r²SCAN+rVV10 run on film of Pt2Si3(0001) on Fe3Al2Si4(001) finished: work of separation W_sep = 3.44 J/m2, shortest interatomic distance across the interface = 2.15 Å, work function difference (film minus the substrate) = 0.669 eV
r²SCAN+rVV10 run on film of SrN2O6(110) on gallium phosphide (110), coincidence cell 2 finished: work of separation W_sep = 0.378 J/m2, shortest interatomic distance across the interface = 2.10 Å, interface dipole barrier = -0.839 eV
r²SCAN+rVV10 run on film of Ca3BiN(100) on Sr4As2O(001) finished: work of separation W_sep = 0.969 J/m2, shortest interatomic distance across the interface = 2.36 Å, interface dipole barrier = 0.116 eV
r²SCAN+rVV10 run on film of iron trigallide (111) on molybdenum diselenide (0001) finished: work of separation W_sep = 0.612 J/m2, shortest interatomic distance across the interface = 2.52 Å, interface dipole barrier = -0.184 eV
r²SCAN+rVV10 run on film of platinum monogermanide (001) on zinc orthostannate (011) [spinel (111)] (remark: this method failed a lab check: work of separation) finished: work of separation W_sep = 1.87 J/m2
r²SCAN+rVV10 run on bilayer Mn2Ga2S5 (remark: this method failed a lab check: work of separation) finished: ideal work of separation = 0.267 J/m2
r²SCAN+rVV10 run on film of xenon(111) on gadolinium tantalate (010) finished: work of separation W_sep = 0.209 J/m2, shortest interatomic distance across the interface = 3.51 Å, interface dipole barrier = -0.196 eV
r²SCAN+rVV10 run on film of chromium triiodide (0001) on germanium(111) finished: work of separation W_sep = 0.470 J/m2, shortest interatomic distance across the interface = 3.45 Å, interface dipole barrier = -0.172 eV
r²SCAN+rVV10 run on baddeleyite-structured zirconia(−111)–antimony(0001) interface (remark: this method failed a lab check: a work of adhesion's change between two substrates) finished: work of separation W_sep = 0.430 J/m2, work of adhesion (capped at twice the metal surface energy) = 0.432 J/m2, equilibrium wetting angle θeq = 64.1 degrees
r²SCAN+rVV10 run on film of NbGa3(101) on magnesium carbonate (10-14) (remark: this method failed a lab check: work of separation) finished: work of separation W_sep = 0.418 J/m2
r²SCAN+rVV10 run on film of praseodymium oxyselenide (0001) on gallium arsenide (111)B finished: work of separation W_sep = 0.980 J/m2, shortest interatomic distance across the interface = 1.83 Å, interface dipole barrier = -0.795 eV
r²SCAN+rVV10 run on film of hafnium(10-10) on copper(100) finished: work of separation W_sep = 3.68 J/m2, shortest interatomic distance across the interface = 2.54 Å, work function difference (film minus the substrate) = -0.666 eV
r²SCAN+rVV10 run on film of zirconium disilicide (010) on vanadium pentoxide (001) (remark: this method failed a lab check: work of separation) finished: work of separation W_sep = 2.91 J/m2
r²SCAN+rVV10 run on P42/mnm TiO2(110) on F-43m CdSe(110) finished: work of separation W_sep = 0.279 J/m2, shortest interatomic distance across the interface = 2.48 Å, interface dipole barrier = -0.492 eV
r²SCAN+rVV10 run on film of sodium(110) on LaGa2(10-11) finished: work of separation W_sep = 0.908 J/m2, shortest interatomic distance across the interface = 3.04 Å, work function difference (film minus the substrate) = -0.776 eV
r²SCAN+rVV10 run on film of Co2FeGa(110) on silver(110) finished: work of separation W_sep = 2.57 J/m2, shortest interatomic distance across the interface = 2.60 Å, work function difference (film minus the substrate) = 0.518 eV
r²SCAN+rVV10 run on film of NaHoS2(10-14) on platinum diphosphide (100) finished: work of separation W_sep = 0.779 J/m2, shortest interatomic distance across the interface = 2.23 Å, interface dipole barrier = -2.16 eV
r²SCAN+rVV10 run on WC-terminated ditungsten carbide (110)–palladium(111) interface finished: work of separation W_sep = 4.19 J/m2, work of adhesion (capped at twice the metal surface energy) = 3.78 J/m2, equilibrium wetting angle θeq = 0 degrees, equilibrium interfacial distance d0 = 1.62 Å
r²SCAN+rVV10 run on F-43m BAs(111)B on P42/mnm TiO2(110) finished: work of separation W_sep = 1.14 J/m2, shortest interatomic distance across the interface = 1.46 Å, interface dipole barrier = 0.255 eV
r²SCAN+rVV10 run on film of Sb2TeSe2(0001) on zinc thioaluminate (111) finished: work of separation W_sep = 0.600 J/m2, shortest interatomic distance across the interface = 2.58 Å
r²SCAN+rVV10 run on film of zirconium(0001) on platinum(111) finished: work of separation W_sep = 5.85 J/m2, shortest interatomic distance across the interface = 2.54 Å, work function difference (film minus the substrate) = -1.46 eV
r²SCAN+rVV10 run on film of iron disulfide (100) on beryllium selenide (100), coincidence cell 2 finished: work of separation W_sep = 1.01 J/m2, shortest interatomic distance across the interface = 2.03 Å, interface dipole barrier = -0.334 eV
r²SCAN+rVV10 run on film of orthorhombic barium titanate (100) on palladium diselenide (001) finished: work of separation W_sep = 0.721 J/m2, shortest interatomic distance across the interface = 2.77 Å, interface dipole barrier = 0.298 eV
r²SCAN+rVV10 run on P-3m1 La2O3(01-11) on I4/mmm La2O2Te(101) finished: work of separation W_sep = 1.19 J/m2, shortest interatomic distance across the interface = 2.40 Å, interface dipole barrier = 0.254 eV